Relaxed structures from a DFT study of a Ga vacancy near the interface of Al2SiO5 on GaN(0001)

They can include metastable forms and reference structures, such as a clean host or a free molecule. Learned potentials proposed many of the starting structures, and made any amorphous part.

A periodic cell (Al30Ga74H4N75O76Si15, charge -2, net moment 1 μB), relaxed in HSE06:
274
Lattice="11.4785 0 0 -0.4415 11.47 0 0.5053 -0.5656 23.5528" pbc="T T T"
N 4.163 9.421 0.027
N 3.565 0.959 0.068
N 0.467 1.668 0.075
N 2.687 3.99 0.092
N 8.091 5.561 0.095
N 10.265 7.85 0.06
N 7.236 8.642 0.087
N 0.994 10.151 0.065
N 9.382 10.883 0.101
Ga 8.444 0.717 0.514
Ga 5.375 1.494 0.488
Ga 7.57 3.751 0.563
Ga 4.485 4.514 0.588
Ga 1.436 5.383 0.585
Ga 9.899 6.019 0.6
Ga 0.629 8.321 0.619
Ga 5.821 9.83 0.629
Ga 2.836 10.535 0.634
Ga 2.237 2.222 0.7
Ga 10.698 3.013 0.664
Ga 6.728 6.869 0.651
Ga 8.953 9.083 0.73
Ga -0.323 11.38 0.731
N 8.475 0.699 2.503
N 5.403 1.461 2.488
N 7.602 3.752 2.533
N 2.295 2.218 2.631
N 10.697 2.99 2.612
N 4.521 4.511 2.553
N 1.43 5.317 2.564
N 9.836 6.047 2.576
N 6.74 6.822 2.6
N 0.57 8.34 2.578
N 5.873 9.904 2.59
N 2.757 10.642 2.601
N 8.959 9.108 2.656
N -0.341 11.391 2.655
N 3.651 7.569 2.761
Ga 6.718 0.204 3.188
Ga 3.646 0.94 3.199
Ga 8.918 2.479 3.175
Ga 5.833 3.242 3.163
Ga 2.75 4.034 3.181
Ga 11.164 4.787 3.202
Ga 8.059 5.541 3.182
Ga 4.942 6.32 3.178
Ga 1.926 7.086 3.21
Ga 10.298 7.826 3.22
Ga 7.165 8.606 3.221
Ga 4.083 9.324 3.16
Ga 1.014 10.112 3.233
Ga 9.357 10.905 3.229
Ga 0.537 1.711 3.254
N 8.931 2.476 5.142
N 5.842 3.238 5.133
N 6.731 0.203 5.158
N 3.636 0.954 5.172
N 0.545 1.707 5.209
N 2.751 4.008 5.157
N 11.153 4.768 5.164
N 8.064 5.534 5.152
N 4.982 6.279 5.176
N 1.851 7.07 5.207
N 10.274 7.842 5.184
N 7.167 8.604 5.183
N 4.085 9.393 5.184
N 0.991 10.132 5.198
N 9.37 10.904 5.185
Ga 3.652 7.582 5.731
Ga 11.582 -0.081 5.827
Ga 8.491 0.704 5.797
Ga 5.397 1.467 5.782
Ga 2.319 2.23 5.804
Ga 10.695 2.992 5.781
Ga 7.604 3.75 5.761
Ga 4.52 4.52 5.774
Ga 1.439 5.29 5.791
Ga 9.832 6.049 5.768
Ga 6.722 6.808 5.776
Ga 0.563 8.351 5.827
Ga 8.934 9.109 5.794
Ga 5.834 9.882 5.793
Ga 2.763 10.634 5.816
N 5.387 1.473 7.739
N 10.7 2.989 7.742
N 7.606 3.744 7.726
N 4.507 4.517 7.738
N 9.839 6.05 7.724
N 6.717 6.81 7.737
N 3.651 7.575 7.727
N 11.57 -0.082 7.803
N 8.503 0.701 7.755
N 2.308 2.217 7.787
N 1.441 5.282 7.752
N 0.569 8.374 7.793
N 8.938 9.107 7.759
N 5.838 9.883 7.761
N 2.747 10.632 7.798
Ga 6.722 0.208 8.347
Ga 8.06 5.545 8.304
Ga 3.642 0.934 8.407
Ga 0.528 1.709 8.388
Ga 8.941 2.486 8.371
Ga 5.827 3.26 8.36
Ga 2.757 4.016 8.389
Ga 11.159 4.771 8.351
Ga 4.945 6.297 8.382
Ga 1.901 7.073 8.369
Ga 10.28 7.837 8.361
Ga 7.161 8.594 8.362
Ga 4.073 9.334 8.408
Ga 9.354 10.88 8.424
Ga 0.993 10.15 8.471
N 8.079 5.557 10.235
N 6.716 0.241 10.276
N 8.954 2.502 10.338
N 5.819 3.277 10.311
N 11.171 4.764 10.308
N 1.898 7.066 10.314
N 10.309 7.823 10.304
N 7.146 8.58 10.309
N 3.64 0.927 10.385
N 0.506 1.702 10.362
N 2.743 4.014 10.363
N 4.942 6.269 10.356
N 4.073 9.309 10.374
N 9.31 10.871 10.41
N 0.977 10.183 10.497
Ga 7.603 3.805 10.846
Ga 9.835 6.05 10.844
Ga 5.404 1.48 10.931
Ga 2.289 2.216 10.885
Ga 1.437 5.315 10.947
Ga 6.72 6.787 10.881
Ga 0.586 8.332 10.941
Ga 5.844 9.895 10.895
Ga 8.443 0.727 10.968
Ga 10.705 3.017 10.973
Ga 4.501 4.519 11.036
Ga 8.912 9.029 11.002
Ga 11.484 -0.051 11.053
Ga 3.639 7.532 11.101
Ga 2.818 10.6 11.108
H 9.024 8.669 12.488
O 6 10.353 12.61
O 2.229 2.108 12.748
O 7.574 3.845 12.694
O 9.799 5.683 12.691
O 6.854 6.419 12.672
O 8.342 1.108 12.839
O 5.45 1.835 12.79
O 0.948 8.18 12.757
O 11.071 0.397 12.909
O 11.108 3.17 12.884
O 4.16 4.173 12.91
O 1.186 5.463 12.85
O 3.552 7.088 12.88
O 3.291 10.439 12.879
Al 7.102 2.283 13.405
Al 0.614 1.787 13.516
Al 11.145 4.845 13.478
Al 8.202 5.444 13.494
Al 3.863 2.249 13.602
Al 2.148 6.662 13.786
Al 9.491 0.22 13.916
O 8.136 10.119 14
Si 6.451 10.09 14.095
Si 0.546 8.819 14.186
Al 6.367 7.048 14.278
Si 4.27 4.773 14.441
O 1.33 10.204 14.433
Si 2.867 10.797 14.375
O 10.489 8.903 14.466
O 3.452 0.896 14.627
O 8.139 7.055 14.608
O 5.957 8.653 14.61
O 5.552 5.613 14.825
Al 8.832 8.66 14.847
O 8.761 4.497 14.864
O 7.071 2.418 15.071
O 4.077 3.262 15.128
O 2.948 5.523 15.09
O 1.145 7.538 15.079
O 6.464 -0.289 15.169
O 0.78 1.69 15.186
O 11.207 5.246 15.25
O 9.696 0.783 15.5
O 3.546 10.276 15.829
Si 9.781 4.752 16.012
O 8.615 9.299 16.397
Al 0.109 6.745 16.457
Al 1.048 0.778 16.565
Si 6.633 2.419 16.567
Al 5.619 -0.368 16.672
Al 3.583 2.405 16.746
O 5.261 1.514 16.815
O 10.129 3.35 16.791
O 1.796 3.501 16.919
O 9.72 6.098 16.948
O 0.781 10.539 16.872
Al 2.794 5.051 16.981
Al 9.463 1.397 17.063
O 6.574 3.867 17.214
O 2.671 0.961 17.287
O 1.471 6.178 17.439
O 11.154 8.146 17.399
Al 2.657 10.618 17.386
O 7.709 1.556 17.497
Al 0.253 3.207 17.644
O 3.881 6.539 17.678
O 6.74 6.715 17.683
O 3.993 3.859 17.767
Si 8.138 9.709 17.829
O 6.532 10.152 17.775
O 11.322 1.366 17.86
Si 0.401 9.403 17.986
Al 8.445 6.695 18.239
O 2.028 9.027 18.205
O 4.203 10.8 18.209
O 9.351 -0.277 18.26
Si 5.343 6.866 18.456
Al 2.439 7.298 18.512
Al 5.551 4.057 18.601
O 8.439 8.421 18.767
O 11.325 4.055 19.084
O 4.971 8.286 19.093
O 9.187 2.489 19.248
O 8.851 5.252 19.246
Al 5.413 10.008 19.222
O 11.242 10.203 19.194
Al 10.741 0.154 19.266
Al 7.548 1.715 19.387
O 5.406 5.582 19.52
O 6.21 2.811 19.641
Si 9.785 4.013 19.609
O 7.037 0.104 20.005
O 2.053 6.932 20.107
O 10.686 0.883 20.921
O 5.349 9.952 21.058
O 10.128 3.682 21.222
O 1.725 -0.407 21.315
O 7.722 2.039 21.303
O 1.435 2.554 21.316
O 2.295 4.736 21.287
O 11.443 5.913 21.318
O 9.346 7.415 21.301
O 6.362 7.529 21.345
O 8.028 9.89 21.345
O 4.623 2.706 21.409
Al 5.704 5.908 21.447
O 2.933 9.018 21.404
Si 6.265 2.966 21.511
O 6.739 4.504 21.471
O 4.106 6.677 21.517
O 0.252 8.598 21.465
Si 6.713 10.789 21.49
Al 9.458 2.085 21.629
Al 0.442 4.247 21.588
Si 2.503 6.362 21.551
Al 7.902 8.191 21.749
Al 0.853 0.981 21.773
Al 3.043 3.24 21.799
Si 10.835 7.283 21.841
Al 4.588 8.437 21.806
Si 1.519 9.559 21.85
H 4.009 0.353 22.605
H 8.539 5.013 22.63
H 9.892 10.233 22.637
N 7.188 -0.294 23.242
N 2.094 6.488 23.222
N 6.325 2.698 23.407
N 5.658 5.582 23.405
N 9.465 1.928 23.489
N 11.685 4.155 23.52

A periodic cell (Al30Ga74H4N75O76Si15, charge -3), relaxed in HSE06:
274
Lattice="11.4785 0 0 -0.4415 11.47 0 0.5053 -0.5656 23.5528" pbc="T T T"
N 5.064 6.251 0.043
N 4.148 9.457 0.022
N 3.559 0.971 0.072
N 0.471 1.669 0.08
N 2.704 3.998 0.093
N 8.111 5.556 0.106
N 10.267 7.849 0.067
N 7.239 8.628 0.121
N 0.989 10.153 0.066
N 9.381 10.879 0.109
Ga 8.437 0.71 0.512
Ga 5.377 1.5 0.474
Ga 7.556 3.761 0.552
Ga 4.524 4.585 0.58
Ga 1.459 5.388 0.574
Ga 9.904 6.014 0.601
Ga 0.629 8.322 0.615
Ga 5.812 9.801 0.635
Ga 2.828 10.556 0.634
Ga 2.245 2.243 0.7
Ga 10.701 3.014 0.665
Ga 6.678 6.835 0.678
Ga 8.95 9.075 0.741
Ga -0.325 11.383 0.732
N 8.475 0.699 2.506
N 5.405 1.46 2.488
N 7.603 3.753 2.535
N 2.293 2.225 2.635
N 10.698 2.991 2.617
N 4.522 4.501 2.575
N 1.433 5.322 2.564
N 9.842 6.047 2.584
N 6.757 6.823 2.641
N 0.567 8.346 2.58
N 5.872 9.903 2.6
N 2.752 10.655 2.606
N 8.962 9.112 2.67
N -0.342 11.394 2.659
N 3.639 7.589 2.865
Ga 4.943 6.321 3.14
Ga 6.716 0.205 3.184
Ga 3.647 0.951 3.196
Ga 8.915 2.481 3.168
Ga 5.833 3.244 3.162
Ga 2.757 4.04 3.177
Ga 11.17 4.788 3.199
Ga 8.064 5.539 3.186
Ga 1.912 7.088 3.218
Ga 10.297 7.826 3.221
Ga 7.166 8.606 3.227
Ga 4.082 9.346 3.17
Ga 1.013 10.116 3.234
Ga 9.356 10.908 3.23
Ga 0.539 1.714 3.252
N 8.933 2.477 5.143
N 5.846 3.236 5.141
N 6.733 0.207 5.161
N 3.635 0.961 5.175
N 0.545 1.709 5.212
N 2.748 4.011 5.163
N 11.154 4.768 5.167
N 8.07 5.532 5.163
N 4.987 6.277 5.175
N 1.837 7.07 5.22
N 10.272 7.845 5.191
N 7.168 8.611 5.195
N 4.087 9.412 5.2
N 0.99 10.136 5.202
N 9.371 10.907 5.19
Ga 3.653 7.584 5.691
Ga 11.582 -0.077 5.826
Ga 8.491 0.707 5.795
Ga 5.398 1.47 5.782
Ga 2.319 2.236 5.802
Ga 10.694 2.994 5.778
Ga 7.606 3.75 5.761
Ga 4.522 4.525 5.764
Ga 1.438 5.29 5.794
Ga 9.834 6.05 5.769
Ga 6.72 6.807 5.767
Ga 0.559 8.355 5.831
Ga 8.933 9.112 5.795
Ga 5.836 9.887 5.797
Ga 2.761 10.643 5.82
N 5.386 1.474 7.743
N 10.7 2.991 7.744
N 7.608 3.745 7.73
N 4.507 4.518 7.737
N 9.841 6.053 7.728
N 6.719 6.813 7.737
N 3.651 7.579 7.714
N 11.569 -0.079 7.807
N 8.503 0.703 7.757
N 2.307 2.219 7.79
N 1.44 5.284 7.756
N 0.568 8.379 7.799
N 8.939 9.111 7.763
N 5.84 9.888 7.767
N 2.744 10.636 7.804
Ga 6.723 0.211 8.348
Ga 11.159 4.773 8.35
Ga 8.059 5.548 8.299
Ga 3.642 0.937 8.407
Ga 0.527 1.712 8.387
Ga 8.942 2.487 8.371
Ga 5.826 3.263 8.355
Ga 2.758 4.018 8.384
Ga 4.943 6.303 8.369
Ga 1.905 7.077 8.36
Ga 10.28 7.84 8.361
Ga 7.162 8.595 8.36
Ga 4.072 9.334 8.399
Ga 9.354 10.883 8.425
Ga 0.992 10.155 8.473
N 8.079 5.559 10.233
N 6.717 0.244 10.277
N 8.954 2.503 10.341
N 5.819 3.28 10.307
N 11.17 4.766 10.308
N 4.941 6.273 10.35
N 1.898 7.07 10.308
N 10.308 7.826 10.305
N 7.146 8.582 10.308
N 3.639 0.93 10.387
N 0.504 1.704 10.363
N 2.742 4.017 10.36
N 4.073 9.311 10.37
N 9.31 10.873 10.413
N 0.976 10.187 10.501
Ga 7.602 3.807 10.842
Ga 9.835 6.052 10.84
Ga 5.405 1.484 10.926
Ga 2.288 2.22 10.882
Ga 1.438 5.318 10.941
Ga 6.719 6.789 10.879
Ga 0.586 8.333 10.937
Ga 5.843 9.897 10.891
Ga 8.443 0.729 10.974
Ga 10.705 3.019 10.973
Ga 4.501 4.523 11.028
Ga 8.91 9.031 11.004
Ga 11.482 -0.049 11.058
Ga 3.639 7.535 11.094
Ga 2.819 10.6 11.106
H 9.021 8.673 12.49
O 6.01 10.357 12.607
O 2.227 2.114 12.745
O 7.573 3.848 12.691
O 9.8 5.685 12.686
O 6.856 6.423 12.671
O 8.345 1.113 12.844
O 5.452 1.836 12.784
O 1.187 5.464 12.843
O 0.941 8.177 12.752
O 11.066 0.402 12.914
O 11.108 3.172 12.884
O 4.163 4.175 12.898
O 3.549 7.093 12.873
O 3.298 10.428 12.875
Al 7.102 2.288 13.404
Al 0.615 1.788 13.515
Al 11.146 4.848 13.473
Al 8.203 5.448 13.49
Al 3.864 2.245 13.595
Al 2.15 6.659 13.785
Al 9.489 0.231 13.936
O 8.141 10.124 14.003
Si 6.455 10.091 14.093
Si 0.546 8.816 14.183
Al 6.371 7.047 14.283
Si 4.271 4.769 14.432
O 1.33 10.201 14.42
Si 2.87 10.79 14.37
O 10.49 8.902 14.462
O 3.45 0.89 14.61
O 8.143 7.06 14.604
O 5.958 8.652 14.601
O 5.554 5.609 14.815
O 8.762 4.501 14.858
Al 8.835 8.663 14.853
O 7.067 2.416 15.067
O 4.077 3.258 15.112
O 2.948 5.52 15.074
O 1.147 7.537 15.075
O 6.464 -0.293 15.168
O 0.783 1.679 15.182
O 11.209 5.25 15.238
O 9.69 0.796 15.521
O 3.546 10.27 15.821
Si 9.785 4.756 16.004
O 8.62 9.312 16.397
Al 0.109 6.742 16.462
Al 1.044 0.769 16.565
Si 6.625 2.41 16.564
Al 5.633 -0.364 16.68
Al 3.575 2.404 16.737
O 5.249 1.508 16.796
O 10.139 3.352 16.77
O 1.8 3.501 16.894
O 9.726 6.102 16.938
O 0.783 10.531 16.861
Al 2.803 5.056 16.979
Al 9.455 1.416 17.092
O 6.575 3.857 17.206
O 2.67 0.954 17.277
O 1.47 6.174 17.436
O 11.157 8.148 17.394
Al 2.662 10.613 17.378
O 7.686 1.526 17.486
Al 0.262 3.205 17.625
O 3.874 6.552 17.629
O 6.75 6.747 17.645
O 3.991 3.85 17.744
Si 8.145 9.707 17.836
O 6.537 10.146 17.779
O 11.333 1.365 17.858
Si 0.407 9.401 17.984
Al 8.434 6.69 18.238
O 2.033 9.026 18.2
O 4.208 10.793 18.204
O 9.355 -0.279 18.268
Si 5.347 6.84 18.437
Al 2.458 7.296 18.507
Al 5.548 4.048 18.601
O 8.455 8.418 18.764
O 11.331 4.054 19.059
O 4.964 8.266 19.071
O 9.195 2.478 19.169
O 8.86 5.238 19.225
Al 5.408 9.978 19.217
O 11.251 10.208 19.188
Al 10.745 0.156 19.27
Al 7.548 1.708 19.389
O 5.387 5.564 19.445
O 6.187 2.771 19.617
Si 9.791 3.997 19.583
O 7.059 0.096 20.017
O 2.042 6.924 20.095
O 10.684 0.882 20.924
O 5.347 9.936 21.045
O 10.138 3.654 21.191
O 1.718 -0.415 21.316
O 7.745 2.073 21.271
O 1.44 2.548 21.317
O 2.288 4.731 21.284
O 11.422 5.901 21.317
O 9.335 7.405 21.316
O 4.615 2.662 21.403
O 6.688 4.508 21.416
O 6.34 7.516 21.409
O 2.926 9.005 21.401
O 8.024 9.86 21.355
Si 6.253 2.97 21.498
Si 2.509 6.359 21.54
O 4.106 6.661 21.491
O 0.245 8.591 21.466
Si 6.714 10.767 21.491
Al 0.446 4.244 21.591
Al 9.461 2.079 21.653
Al 0.858 0.98 21.778
Al 3.054 3.24 21.802
Al 5.701 5.905 21.763
Si 10.827 7.274 21.847
Al 7.89 8.168 21.789
Al 4.587 8.419 21.812
Si 1.515 9.55 21.851
H 4.004 0.37 22.609
H 8.54 5.028 22.642
H 9.89 10.222 22.647
N 7.19 -0.3 23.237
N 2.078 6.492 23.205
N 6.33 2.686 23.39
N 9.467 1.924 23.502
N 11.696 4.152 23.522
